S16Si4Sn3Ti [I-4m2] was studied in PBE+D3(BJ) (remark: doubtful: the cell and its end members may not have kept one structure), where its mixing energy relative to SnSiS4 and TiSiS4 in the P-4m2 structure equals 4.356 meV atom⁻¹.